{"compound": "amorphous In-Ga-Zn-O (In:Ga:Zn = 4:1:1)", "system": "O atom (bonded to 2 In and 1 Ga; 2.62 Å from the defect) at interstitial H (charge -1; as a hydroxyl; nearest metals In at 2.5 Å, In at 2.5 Å, Zn at 2.5 Å, In at 2.8 Å and In at 3.0 Å)", "method": "HSE06 on r2SCAN geometries", "remark": "such values missed their lab check; a learned potential made the glass; metals trap two of the electrons, and in HSE06 such forms are almost never as stable as charge +1; includes a lasting rearrangement of the glass", "electric quadrupole coupling constant C_Q of the O-17 nucleus [MHz]": 4.87}
{"compound": "Cu", "space_group": "Fm-3m", "system": "brittle cleavage along a (111) sheet of Al solutes occupying Cu lattice sites, 2.01 Al atoms/nm² (1 per 9 primitive surface cells), charge-neutral supercell, cleaved between atomic layers 2.06 Å apart", "method": "r2SCAN", "remark": "not checked against measurements", "relaxed work of separation W_sep (both surfaces combined) [J m⁻²]": 3.08}
{"compound": "Pt(cyclo-CH2CH2CHCHCH2CHCHCH)(CH3)2 adsorbed on the Pt(111) surface", "method": "rev-vdW-DF2", "remark": "an adsorbate's ring lies on the surface, and has nearly left its metal", "shortest Pt(adsorbate)–Pt(surface) bond length [Å]": 2.64, "nearest-neighbour C_ads–Pt_surf distance [Å]": 2.10, "longest platinum-carbon bond length in the adsorbate [Å]": 2.08, "maximum C-C bond length within the adsorbate [Å]": 1.54}
{"compound": "bare (10-10) β-Si3N4", "system": "surface N atom (bonded to 2 Si, and to W of the adsorbate; level with the adsorbate-free surface's top heavy atom; one of 2 alike) beside reacted WF6 (split into F4W (on N) and 2 × F (on Si)), adsorption density 0.76 nm⁻²", "method": "PBEsol ΔSCF on r2SCAN+rVV10 geometries", "remark": "its lab check passed, but had no case like this; other products may be lower; less sure, as electrons probably drifted into a level that the hole pulls down", "BE(N 1s) relative to E_vac of the surface prior to adsorption (single-line experimental calibration) [eV]": 403.15, "N 1s chemical shift referenced to the substrate's own N 1s line [eV]": -0.51}
{"compound": "O2 interstitial in amorphous In-Zn oxide with a cation ratio of In:Zn = 1:3", "system": "at a site beside a void where it rests at charge 0 as a triplet O2 molecule, with O bonded to Zn at 2.45 Å, In at 2.46 Å, and O bonded to Zn at 2.34 Å", "method": "r2SCAN", "remark": "a learned potential made the glass; not checked against measurements, and a related check on crystals missed; one site in one model; in a larger cell the conduction band may take its electrons", "transition level ε(1-/2-) measured down from the CBM [eV]": 0.08}
{"compound": "free-standing rutile (P42/mnm) SnO2(110) slab with 6 cation layers", "system": "2x1 cell, bare film, In-doped at 2 Sn sites with 1 O vacancy, cell area 43 Å², dopants in the 2nd cation layer", "method": "one-shot HSE06 on r2SCAN+rVV10 orbitals and geometries", "remark": "not checked against measurements; the k-mesh can miss a band edge", "vacuum level on the side nearer the dopants minus the valence band edge energy [eV]": 8.61, "IP (far surface) [eV]": 8.64, "χ (dopant-side surface) [eV]": 6.42, "EA (far face) [eV]": 6.45, "calculated energy gap (counting any surface states) [eV]": 2.19}
{"compound": "a-SiO2 surface at a coverage of 4.1 OH/nm²", "system": "band of the umbrella of CH3 bonded to C (mixed with the wag of CH2 bonded to C and N; 2 modes per cell) at the reacting site before the step O-H* + (O)2Hf(NEtMe)2* → (O)3Hf(NEtMe)* + HNEtMe (earlier: Hf(NEtMe)4 binds at O-H and loses NEtMe as HNEtMe, then the grafted group loses NEtMe as HNEtMe to another O-H), lateral cell size 1.5 nm²", "method": "PBEsol", "remark": "not checked against measurements; one small patch, and a learned potential made the glass; rough, from few k-points", "infrared band strength per cell, summed over the two in-plane axes [km/mol]": 5.3}
{"compound": "Si2H6 adsorbed on the CH3O-precovered Si-terminated TaSi2(10-12) surface (7.9 CH3O/nm²)", "system": "simulation cell of 1.53 nm² in the surface plane", "method": "optB88-vdW//rev-vdW-DF2", "remark": "the same calculation in rev-vdW-DF2 missed its lab check on clean surfaces; the surface itself rearranges; the layer rearranges into a lower form than its reference; an adsorbed state may be short-lived; it may split as it lands; an adsorbate has partly split; the layer has a lower arrangement that the search missed; the search may have missed a lower arrangement of the layer; may include a further rebuilding of the surface; it binds differently on the clean surface", "ΔE_ads relative to the clean surface (positive = weaker adsorption) [eV]": 0.75}